crystal & symmetry & system & theory & remark & result \\
\hline
cubic copper & #225 & substitutional-interstitial Ti-C pair (Ti on the Cu site), supercell size: 108 sites & RPBE on rescaled r2SCAN geometries & not checked against measurements & binding energy of the lowest-energy configuration found (positive = attractive) 0.866 eV \\
clean GaAs(110) & - & reaction Mg (adatom) + Ga (top layer) → Mg (top layer) + Ga (adatom) (an adatom's exchange into the top layer), 1.35 nm² cell & transition-state theory on rev-vdW-DF2//r2SCAN+rVV10 & not checked against measurements & log10 of the rate constant in s⁻¹ at 400 °C 6.0; log10 of the rate constant in s⁻¹ at 550 °C 7.3; log10 of the rate constant in s⁻¹ at 700 °C 8.2 \\
ScAl7N8 & Cm & Ti on Al's site, an ordered alloy, on the 2a site with 4 N neighbours at a mean 1.91 Å & DD-RSH-CAM & this method missed its lab check & most positive stable charge 1 e; lowest stable net charge -1 e \\
amorphous SiO$_{2}$ surface with an OH density of 4.1 nm⁻² & - & reaction O-H* + SiMe3(NEt2) → O-SiMe3* + HNEt2 (SiMe3(NEt2) = (diethylamino)trimethylsilane), 1.45 nm² surface unit cell, gas-phase pressure of 10 Pa & transition-state theory on ωB97M-V//r2SCAN+rVV10 & not checked against measurements; one patch of a glass that a learned potential made; the reference surface relaxed to a lower form; the slab has a lower form & E$_{a}$,des of the gaseous product at 250 °C (Arrhenius) 0.50 eV; log10 of the rate coefficient for desorption of the gaseous product in s⁻¹ at 250 °C 11.8 \\
splitting of surface-bound NH$_{3}$ into surface-bound NH$_{2}$ and one H adatom on Ru(0001) with C6H5C2H5 preadsorbed at an areal density of 1.3 nm⁻² & - & 1.59 nm² cell, PhEt: ethylbenzene & RPBE//rev-vdW-DF2 & - & activation energy from the adsorbed reactant 1.67 eV; activation energy of the reverse reaction from the separately adsorbed products 1.68 eV; E$_{TS}$ − E(gas-phase reactant) 1.24 eV \\
In-doped layered hexagonal AlN (8.33% of cation sites, layers held flat) & - & in-plane lattice fixed to that of wurtzite (0001) at +1% biaxial strain, one Al$_{44}$In$_{4}$N$_{48}$ special quasirandom structure & r2SCAN+rVV10 & not checked against measurements & a-axis length 3.170 Å; lattice constant c 4.463 Å \\
Y-doped layered hexagonal GaN (16.7% of cation sites, layers held flat) & - & in-plane lattice fixed to that of wurtzite (0001) at 0% biaxial strain, one Ga$_{40}$Y$_{8}$N$_{48}$ special quasirandom structure & GGA-PBEsol & not checked against measurements & a-axis length 3.287 Å; lattice constant c 5.126 Å \\
polar orthorhombic (Pca21) ZrO2 with Y on 12.5% of the cation sites and Mo on 6.25% of the cation sites & - & stress-free, one quasi-random Zr26Y4Mo2O64 cell, single domain, axis 1 the long one and 3 along the polarization as counted from fluorite & HSE & not checked against measurements & thin-film piezoelectric coefficient d33,f along c, substrate-clamped -6.53 pm/V \\
the aqueous oxidation of the Ge-Si bond of Ge(SiH3)(OH)2-SiH3 (a cluster model of SiGe) by H2O2 with NH3 & - & 3 further explicit waters, etchant at 1 mol/L, its parts already together, multistep oxidation & r2SCAN-D4/SMD//B3LYP-D4 & this method missed its lab check; the change with temperature is unreliable; ωB97M-V's barriers for Ge and SiGe are far above those from measured etch rates & common logarithm of the transition-state theory (TST) rate per bond per second with 1 molar pre-associated etchant at 80 °C 5.5 \\
tetragonal N$_{3}$Ta$_{4}$ & #139 & tungsten interstitial, chemically ordered alloy & PBEsol on r2SCAN geometries & not checked against measurements & solution energy of W relative to bulk W 8.99 eV \\
amorphous indium-zinc oxide (1:2 In:Zn) & - & O atom (bonded to 3 In and 1 Zn at 1.99 to 2.35 Å), defect-free, melt-quenched sample 2 & r²SCAN & such values missed their lab check; a learned potential made the glass & ¹⁷O QCC (C_Q) 2.19 MHz; asymmetry parameter of the nuclear quadrupole interaction 0.44 \\
substitutional Y–S vacancy complex, with Y at the W site, in freestanding monolayer 2H-WS$_{2}$ & - & - & r2SCAN+rVV10 & a further charge may be stable & charge state with the lowest formation energy at midgap E$_{F}$ -1 e \\
gaseous RhFCl2⁺ & - & quartet, cation of: dichlorofluororhodium & ωB97X-D3(BJ) & a ground state's spin is unsure & Hirshfeld charge of the rhodium atom 0.81 e; Hirshfeld charge of the fluorine atom -0.15 e; minimum Hirshfeld charge on a single Cl atom 0.12 e; highest net charge on an individual chlorine atom from Hirshfeld population analysis 0.21 e; Hirshfeld N$_{α}$ − N$_{β}$ for the Rh atom 1.74; Hirshfeld N$_{α}$ − N$_{β}$ for the F atom 0.28 \\
bare Si(100), with buckled dimers (p(2×2)) & - & O atom (bonded to C, and to Si of the surface) of intact adsorbed EtCOOH, coverage 0.85 per nm² & PBEsol ΔSCF on r2SCAN+rVV10 geometries & - & binding energy E$_{b}$ of the oxygen 1s level with respect to the vacuum level of the surface without adsorbates (calibrated to one measured line) 536.22 eV \\
CH$_{3}$N(CH)CH* → CH$_{3}$NCH* + CH* on Al/Rh-terminated RhAl(110) & - & - & RPBE//rev-vdW-DF2 & not checked against measurements & ΔE of reaction with adsorbates at infinite separation 0.03 eV \\
amorphous indium-gallium oxide (1:1 In:Ga) & - & In atom (bonded to 6 O at 2.02 to 2.47 Å), defect-free, melt-quenched sample 1 & r2SCAN with semicore states & such values missed their lab check, which had only other elements; a learned potential made the glass & QCC C_Q for In-115 -305 MHz \\
gaseous NFCl⁺ & - & singlet, cation of: chlorofluoronitrogen & ωB97X-D3(BJ) & - & N–F interatomic distance 1.274 Å; N–Cl interatomic distance 1.575 Å; chlorine–nitrogen–fluorine angle 112 degrees \\
bixbyite indium sesquioxide & - & titanium dopant on an indium site, charge +1, on the In site with 6 O at 2.13 to 2.23 Å, atom: O with 1 Ti at 1.97 Å and 3 In at 2.22 to 2.32 Å, 2.0 Å from the defect & HSE06 ΔSCF on r2SCAN geometries & such values missed their lab check & O 1s core-level shift (CLS) referenced to the ideal bulk crystal 0.44 eV \\
a-AlOF & - & reaction Al(hfac)* + 2 F* → Al vacancy + AlF2(hfac)(g) at a top Al atom (originally bonded to 4 F and 2 O), after surface restructuring, in a cell of 1.39 nm² & rev-vdW-DF2//r2SCAN+rVV10 & not checked against measurements; a state may be metastable; one site of one small amorphous model & energy change on desorption of the etch product 4.09 eV \\
BH$_{3}$* + Cl* -> BH$_{2}$* + HCl* on Rh (111) & - & - & RPBE//rev-vdW-DF2 & probably too high; only an estimate, as no saddle converged & activation barrier from reactants adsorbed at infinite separation 1.25 eV \\
vapor-phase conversion of WF$_{6}$ and SiCl$_{3}$ into WF$_{5}$ and SiCl$_{3}$F by an abstraction mechanism & - & - & ωB97M-V//ωB97X-D3(BJ) & this method missed its lab check on activation energies; strong spin-orbit coupling is left out & enthalpy of the doublet transition state relative to the separated reactants at 298 K 11.9 kJ/mol \\
amorphous In-Ga-Zn oxide (In:Ga:Zn = 1:4:1) & - & O atom (bonded to 3 Ga; 3.88 Å from the defect) at an O vacancy (charge +2; the missing O was bonded to 1 In and 2 Ga; nearest metals Ga at 2.4 Å, In at 2.5 Å, Ga at 2.9 Å, Ga at 2.9 Å and Ga at 3.3 Å) & LAK on r2SCAN geometries & such values missed their lab check; a learned potential made the glass & ¹⁷O QCC (C_Q) 4.73 MHz \\
OH-terminated amorphous Al$_{2}$O$_{3}$ (7.2 OH nm⁻²) & - & P atom (bonded to 3 H, and to Al of the surface) of intact adsorbed PH3, areal coverage of 0.90 per square nanometer & HSE06 ΔSCF on r2SCAN+rVV10 geometries & not checked against measurements; one small patch, and a learned potential made the glass; the surface is metastable, as it has a lower form & P 2p3/2 binding energy shift relative to P bonded to 3 H in gas-phase PH$_{3}$ 0.14 eV \\
P4mm PbTiO$_{3}$(001) slab between two RuO$_{2}$-terminated SrRuO$_{3}$(001) electrodes held at the same potential & - & 17 cation planes thick, ending in PbO, cubic perovskite SrRuO3 strained to fit the film, abrupt single-domain model, with Ba in place of all the outermost cations at its top interface, at the top electrode & TASK on r2SCAN+rVV10 geometries & the same calculation in r2SCAN+rVV10 missed its lab check; carriers spilled into the film in r2SCAN+rVV10, so barriers and fields reflect a pinned band edge, not the interface; sensitive to spin; a band edge is near the Fermi level in r2SCAN+rVV10, so carriers may spill into the film; includes any change in the interface's bonding & change in electron barrier height on polarisation reversal (pointing away from the electrode minus towards it) 2.12 eV \\